Simulation summary

MgBAsO5 [P3121] was studied in MACE-MPA-0 (machine-learned potential), where its min. optical phonon freq. at Γ (imag. as negative) equals -124.2 cm-1.